Simulation summary

formula & space group & system & method & result \\
\hline
L12 AlTi₃ & - & - & TM & density of states within about 0.2 eV of the Fermi energy 1.016 states/eV per atom; mean Fermi velocity ⟨vF⟩ 2.202 10⁵ m/s \\
AgPt₂Ta & No. 139 & in the HfPt₂Ag lattice & HSEsol & density of states within about 0.2 eV of the Fermi energy 0.313 states/eV per atom; mean Fermi velocity ⟨vF⟩ 2.519 10⁵ m/s \\
SSe₃Te₂Zr₃ & No. 156 & - & r²SCAN+D3(BJ) & density of states within about 0.2 eV of the Fermi energy 0.180 states/eV per atom \\
CdCu₂PbSe₂Te₂ & No. 42 & at a pressure of 2 GPa & hybrid DFT (HSE06) & density of states within about 0.2 eV of the Fermi energy 0.045 states/eV per atom \\
AuPd₂V & No. 123 & - & MS1 & density of states within about 0.2 eV of the Fermi energy 0.873 states/eV per atom; mean Fermi velocity ⟨vF⟩ 4.093 10⁵ m/s \\
HfTiGe4 & Amm2 & +1.2% biaxial strain in the (001) plane & hybrid DFT (HSE06) & density of states within about 0.2 eV of the Fermi energy 0.243 states/eV per atom; strain energy 3.830 meV per atom; average in-plane normal stress (+ tensile, − compressive) 2.929 GPa \\
AuV₄ & No. 87 & - & DFT (LDA) & density of states within about 0.2 eV of the Fermi energy 1.079 states/eV per atom \\
Ag₄GaMgZn₂ & No. 123 & in the MgPd₄Zn₂Ga lattice & optPBE-vdW & density of states within about 0.2 eV of the Fermi energy 0.248 states/eV per atom \\
In₃Rh₂ & No. 164 & - & hybrid DFT (HSE06) & density of states within about 0.2 eV of the Fermi energy 0.523 states/eV per atom \\
AgGeP₃Si & No. 8 & - & DFT (r2SCAN) & density of states within about 0.2 eV of the Fermi energy 0.051 states/eV per atom \\
HfN₃RuV & No. 44 & - & DFT (LDA) & density of states within about 0.2 eV of the Fermi energy 0.430 states/eV per atom \\
LaMg₄Si₃ & No. 123 & in the Mg₄LaGa₃ lattice & r²SCAN+SOC & density of states within about 0.2 eV of the Fermi energy 0.325 states/eV per atom \\